First-principles data

DFT (PBE) predicts that an isolated sheet of Nb2W2S4TeSe3 (remark: doubtful: it includes the strain energy of another functional's geometry) has a mixing enthalpy ΔH_mix with respect to NbWS2Se2 and NbWS2Te2 in the same 2D structure of -0.223 meV atom⁻¹.